Calculated properties

monoclinic hafnia in P21/c, #14, complex formed by a substitutional W impurity at the Hf site and a substitutional Sn impurity at the Hf site (W_Hf–Sn_Hf), charge +1, spin 1/2, about C1 symmetry, nucleus: Hf with 7 O at 2.04 to 2.29 Å, 3.42 Å from the atom with the most spin by hybrid DFT (HSE06) -> spin-up minus spin-down electron count in the atom's Voronoi cell 0.005 electrons, d contribution to the site's PAW-sphere spin magnetisation 0.004 electrons
single zirconium atom on the (100) face of molybdenum by transition-state theory on RPBE with PBEsol's prefactor (remark: the same calculation in r2SCAN+rVV10 missed its lab check on barriers) -> hop frequency per pathway in the easiest direction at 25 °C 0.069 s⁻¹, hop frequency per pathway in the easiest direction at 100 °C 38 s⁻¹, hop frequency per pathway in the easiest direction at 250 °C 50000 s⁻¹, hop frequency per pathway in the easiest direction at 400 °C 2.7e+06 s⁻¹
F-covered bixbyite In2O3(111) with 3.4 F atoms per nm², top In atom (originally bonded to 3 O and 3 F) carrying 1 dmae (the surface has 1 F fewer; dmae = 2-dimethylaminoethoxide), 1.78 nm² surface cell by r2SCAN+rVV10 -> Bader charge on In 1.99 e, total ligand charge from Bader analysis -0.52 e, displacement of the In atom away from the surface -0.08 angstrom, shortest bond length between the In atom and the surface 2.10 angstrom, N_b(In–surface), remaining 5
amorphous 1:3:6 indium-gallium-zinc oxide, In atom (bonded to 5 O; 3.65 Å from the defect) at an O vacancy with one H 2.4 Å away (charge -1; as H on metal; the missing O was bonded to 2 In, 1 Ga and 1 Zn; the metals nearest to the vacant site are In at 1.7 Å, Ga at 1.9 Å, Zn at 2.3 Å, In at 2.6 Å and Zn at 3.4 Å) by HSE06 on r2SCAN geometries (remark: such values missed their lab check, which had only other elements; a learned potential made the glass; it may ionize in a larger cell; metals trap two of the electrons, and in HSE06 such forms are almost never as stable as charge +1) -> ¹¹⁵In quadrupolar coupling constant C_Q 263 MHz
ZrSiO4 in I41/amd, interstitial H, charge -1, C2h symmetry, local vibrational mode: the 2nd highest of 2, a bend or wag of H across its bonds to Si and Si by RPBE at r2SCAN's lattice -> harmonic vibrational wavenumber 1388 1/cm
reaction SiH3CH3* → CH3* + SiH3* on Si-terminated CoSi2(111) precovered with 5.4 CH3 per nm², surface cell area 1.12 nm² by harmonic transition-state theory on RPBE//rev-vdW-DF2 (remark: the surface itself rearranges; the layer rearranges into a lower form than its reference) -> log10 of the reverse rate coefficient in s⁻¹ per surface site at 300 °C, for unit coverages of the reacting species -10.3
Ge4Se3S in P-1, interstitial Ru, an ordered alloy by DD-RSH-CAM (remark: a lower state may be missing; less sure for a partly filled d or f shell; a charge may not be stable; this method missed its lab check) -> (2−/−) level relative to the valence band maximum 0.93 eV, (2−/−) level's depth below the conduction band minimum 0.48 eV
amorphous indium zinc oxide with an atomic In:Zn ratio of 5:1, O atom (bonded to 2 In and 2 Zn; 3.31 Å from the defect) at an O vacancy (charge +2; the missing O was bonded to 2 In and 1 Zn; nearest metals Zn at 2.3 Å, In at 2.3 Å, In at 2.5 Å, Zn at 3.0 Å and Zn at 3.1 Å) by DFT (r2SCAN) (remark: such values missed their lab check; a learned potential made the glass) -> ¹⁷O C_Q 2.54 MHz, η (EFG) 0.86
amorphous 3:1:1 indium-gallium-zinc oxide, O atom (neighbours Ga at 1.85 Å (which has 4 O), In at 2.11 Å (6 O), In at 2.19 Å (4 O); 2.78 Å from the defect) at interstitial H (charge -1; as H on metal; nearest metals In at 1.8 Å, In at 1.9 Å, In at 3.1 Å, In at 3.3 Å and Ga at 3.4 Å) by DFT (r2SCAN) (remark: not checked against measurements; a learned potential made the glass; usually not the lowest form at this charge; without the cell's charged background, about 0.2 eV higher per unit of positive charge; with the core hole its sign may differ) -> initial-state O 1s core-level binding energy shift relative to the O average in the defect-free film -0.28 eV, initial-state O 1s core-level binding energy shift relative to the same atom in the defect-free structure -0.50 eV
GaAl3P4 in P-43m, Li on Ga's site, an ordered alloy by hybrid DFT (HSE06) -> minimum Li–P interatomic distance in charge state -2 2.39 angstrom, lithium displacement from the lattice site in the -2 charge state 0.01 angstrom
Zn2SnO4 (P4122) with Sb on 12.5% of the Sn sites (1.5×10²¹ cm⁻³), periodic array of neutral dopants, at the undoped r2SCAN lattice, no spin-orbit coupling by LAK on r2SCAN geometries (remark: not checked against measurements) -> electron Fermi energy (E_F − E_c) with the donors replaced by host atoms and their electrons compensated by jellium 1.366 eV
the aqueous oxidation of the Si-Si bond of SiF3-SiH2BH3⁻ (a cluster model of boron-doped silicon) by H2O2, 3 further explicit waters, etchant at 1 mol/L, multistep oxidation by DLPNO-CCSD(T)/CBS//B3LYP-D4 plus ωB97M-V/SMD solvation (remark: this method missed its lab check) -> Gibbs free energy of activation ΔG‡ at 25 °C for the greatest climb from the reactants or any previously reached minimum 92.0 kJ/mol, log₁₀(k_TST/s⁻¹) per bond (25 °C, [etchant] = 1 M) -3.3
Fe at the Mo/β-Si3N4 coincidence phase boundary, (110) plane of Mo against (0001) plane of β-Si3N4, area per solute 1.05 nm², supercell with 15:2 surface cells, rotation angle 19.5°, in-plane strains in Si3N4 of 3.6% and 1.5% by DFT-PBEsol (remark: not checked against measurements; an idealized interface, with no sites tried inside the Si3N4) -> E_seg at the most favorable segregation site, relative to a substitutional site in bulk Mo (negative if bound) -1.16 eV
amorphous In-Zn oxide (In:Zn = 1:1), O atom (neighbours Zn at 1.93 Å (which has 4 O), In at 2.07 Å (6 O), In at 2.08 Å (6 O), In at 2.29 Å (6 O)), defect-free, quenched sample 7, 1 eV broadening, energy scale calibrated to ZnO's measured peak by r2SCAN with half a core hole (remark: not checked against measurements; a learned potential made the glass) -> O K-edge absorption cross section at the 1st of 3 peaks 0.68 Mb, peak absorption cross section at the oxygen K edge (2nd peak out of 3) 1.23 Mb, O K-edge NEXAFS cross section at the 3rd of 3 maxima 0.75 Mb
rearranged form of bare β-Si3N4(0001), after adsorbing 2.7 Cl per nm², reaction HCl(g) → Cl(surface) + 1/2 H2(g), 1.50 nm² cell by RPBE//r2SCAN+rVV10 (remark: not checked against measurements; a rebuilt layer, which a real surface needn't reach; its edge-sharing tetrahedra may be unusually reactive) -> avg. reaction energy, zero to current coverage -0.79 eV
gaseous Ru(CO)4(PMe3), name: tetracarbonyl(trimethylphosphine)ruthenium by G0W0@ωB97X-D3(BJ)//ωB97X-D3(BJ) (remark: not checked against measurements) -> electron binding energy of occupied level 7, numbered downward from the highest with degenerate levels taken together 14.7 eV, electron binding energy of occupied level 8, numbered downward from the highest with degenerate levels taken together 15.0 eV, electron binding energy of occupied level 9, numbered downward from the highest with degenerate levels taken together 15.1 eV, electron binding energy of occupied level 10, numbered downward from the highest with degenerate levels taken together 15.5 eV, electron binding energy of occupied level 11, numbered downward from the highest with degenerate levels taken together 15.8 eV, electron binding energy of occupied level 12, numbered downward from the highest with degenerate levels taken together 16.1 eV
ruthenium monosilicide (RuSi) in Pm-3m, #221, Ir diffusion by exchange with a vacancy, Si-site substitutional–vacancy pair, vacancy also on the Si site by optB86b-vdW on r2SCAN geometries (remark: the same calculation in r2SCAN missed its lab check; an upper bound) -> diffusion activation energy at constant vacancy concentration 1.52 eV
MgO in Fm-3m, Al on Mg's site next to a vacancy of Mg, charge -1, atom: O with 1 Al at 1.90 Å and 4 Mg at 2.00 to 2.20 Å, 1.9 Å from the defect by DFT (r2SCAN) -> net Bader charge on O in the ground state -1.66 e, change in O Bader charge relative to the perfect crystal 0.01 e
one N atom on free-standing monolayer 1H-MoS2 with O in place of one S of the upper face by HSE06-D3(BJ) on r2SCAN+rVV10 geometries (remark: barely checked against measurements; bonds of the sheet break open) -> deepest-site energy with respect to half a N2 molecule 3.68 eV, relative stability vs an adatom on the pristine sheet at the deepest site (negative = more stable) -0.15 eV
2H-WSe2:V (P63/mmc, 12.5% W-site substitution, [V] = 2.0×10²¹ cm⁻³), bulk layered material, ordered neutral dopants, lattice constants fixed at pristine r2SCAN+rVV10 values, SOC neglected by HSE06 on r2SCAN+rVV10 geometries (remark: not checked against measurements) -> net magnetic moment per dopant 1 μ_B, local magnetic moment of V 1.09 μ_B, magnetic moment on the atoms neighboring V -0.22 μ_B
amorphous 2:1:2 indium-gallium-zinc oxide, O atom (neighbours Ga at 1.83 Å (which has 4 O), Zn at 1.93 Å (5 O), In at 2.27 Å (6 O); H at 2.24 Å; 2.24 Å from the defect) at an O vacancy with one H 2.9 Å away (charge -1; as H on metal; the missing O was bonded to 2 Ga and 1 Zn; the metals nearest to the vacant site are In at 2.1 Å, In at 2.1 Å, Zn at 2.2 Å, Zn at 3.3 Å and Ga at 3.4 Å) by r2SCAN ΔSCF (remark: not checked against measurements; a learned potential made the glass; it may ionize in a larger cell; metals trap two of the electrons, and in HSE06 such forms are almost never as stable as charge +1; includes a lasting rearrangement of the glass; without the cell's charged background, about 0.2 eV higher per unit of positive charge) -> E_B(O 1s) − ⟨E_B(O 1s, defect-free film)⟩ -0.72 eV
Zr-site Sb in amorphous Ru50Zr50, unweighted average over sites by DFT (r2SCAN) (remark: this method missed its lab check; a learned potential made the glass; only 1 site gave a value; sites were chosen for an easy hop of the host's atom) -> ΔE_a vs Zr self-diffusion, vacancy hop (barrier difference − binding) -0.34 eV
α-aluminum oxide, complex formed by a substitutional Ga impurity at the Al site and a substitutional C impurity at the O site (Ga_Al–C_O), charge +1, spin 1/2, about C1 symmetry, nucleus: Ga with 5 O at 1.89 to 2.11 Å and 1 C at 2.01 Å, part of the defect, 2.01 Å from the atom with the most spin by DD-PBE0 on HSE06 geometries (remark: this charge is never the stable one) -> e²qQ/h for ⁶⁹Ga -28.3 MHz, spin-up minus spin-down electron count in the atom's Voronoi cell 0.028 electrons
Si diffusion along the coincidence interface of Rh(111) with Si-terminated 3C-SiC(111), matched at 4:3 surface cells, rotated by 30°, SiC strained by 0.7% and 0.7% by DFT (r2SCAN) (remark: this method missed its lab check; an idealized interface) -> vacancy-mediated migration barrier of substitutional Si on Rh sites along [-101], as an Si–vacancy pair 0.99 eV, vacancy-mediated migration barrier of substitutional Si on Rh sites along [1-21], as an Si–vacancy pair 0.99 eV, migration activation energy E_m of interstitial(cy) Si parallel to [-101] 1.14 eV, migration activation energy E_m of interstitial(cy) Si parallel to [1-21] 1.14 eV
amorphous indium gallium oxide with an atomic In:Ga ratio of 3:1, O atom (bonded to 3 In and 1 Ga; 3.42 Å from the defect) at an O vacancy (charge 0; the missing O was bonded to 4 In; nearest metals In at 1.8 Å, In at 2.0 Å, In at 2.4 Å, In at 2.6 Å and In at 3.3 Å) by DFT (r2SCAN) (remark: not checked against measurements; a learned potential made the glass; it may ionize in a larger cell; with the core hole its sign may differ) -> initial-state O 1s core-level binding energy shift relative to the O average in the defect-free film 0.50 eV, initial-state O 1s core-level binding energy shift relative to the same atom in the defect-free structure -0.10 eV
bromine transfer from adsorbed SiBr2CH3 to the Si-terminated (10-11) surface of hexagonal MoSi2 to form adsorbed SiBrCH3 by RPBE//rev-vdW-DF2 (remark: not checked against measurements; the surface itself rearranges) -> ΔE of reaction with adsorbates at infinite separation -0.47 eV
tungsten disulphide (WS2) in P63/mmc, #194, 2H polytype, pure shear stress on the (0001) plane in the [2-1-10] direction by r2SCAN+rVV10 -> gap between the layers (at 7.9% shear strain) 3.190 Å, gap between the layers (at 8.8% shear strain) 3.202 Å, gap between the layers (at 10.5% shear strain) 3.221 Å
amorphous SiO2 surface model (OH coverage = 4.1 nm⁻²), band of the symmetric C-H stretch of CH2 bonded to two C (one mode per cell) at the reacting site before the step O-H* + O-Ru(EtCp)* → (O)2Ru* + EtCpH (earlier: Ru(EtCp)(dmpd) binds at O-H and loses dmpd as Hdmpd; dmpd = 2,4-dimethylpentadienyl), cell area 1.5 nm² by DFT-PBEsol (remark: such values missed their lab check in r2SCAN+rVV10; one small patch, and a learned potential made the glass) -> ω_harm 2923 1/cm
sandwich of non-crystalline Al2O3 between molybdenum (110) slabs enriched in oxygen by 6.2 atoms per nm², O atom (bonded to 3 Al at 1.76 to 1.83 Å; 2.5 Å from the defect's centre; 3.3 Å into the amorphous Al2O3 from the electrode's outer plane) at an O vacancy (3.7 Å into the amorphous Al2O3 from the electrode's outer plane) in a stack by DFT (r2SCAN) (remark: one small model of the interface; the stack has a lower, rebuilt form) -> ground-state net Bader charge on the oxygen atom -1.77 e, screening charge (electrons gained) on the core-hole atom in bands within roughly 1 eV of E_F 0.00
the reaction MoP(PF3)2* → Mo(PF3)2* + P* on Mo/N-terminated β-Mo2N(001) by RPBE//rev-vdW-DF2 (remark: this method puts whole depositions too far uphill) -> ΔE of reaction with adsorbates at infinite separation 0.17 eV
single aluminum adatom on silver (111) subjected to 1.5% in-plane biaxial compression by transition-state theory on r2SCAN+rVV10 (remark: not checked against measurements; only a scale, as the barrier is under 3 kT) -> hop frequency per pathway in the easiest direction at 25 °C 2.2e+11 s⁻¹, hop frequency per pathway in the easiest direction at 100 °C 3.6e+11 s⁻¹, hop frequency per pathway in the easiest direction at 250 °C 6.2e+11 s⁻¹, hop frequency per pathway in the easiest direction at 400 °C 8.4e+11 s⁻¹
the reaction CH3CH2CH2C* → CH3CH2CHC* + H* on Al-terminated Ni2Al3(10-11) by harmonic transition-state theory on optB88-vdW//rev-vdW-DF2 (remark: the same calculation in rev-vdW-DF2 missed its lab check on barriers) -> log₁₀ of the forward rate constant k_f (s⁻¹) at 200 °C 3.1, log₁₀ of the forward rate constant k_f (s⁻¹) at 300 °C 4.8, log₁₀ of the forward rate constant k_f (s⁻¹) at 400 °C 6.1, log10 of the reverse rate coefficient in s⁻¹ per surface site at 300 °C, for unit coverages of the reacting species 5.7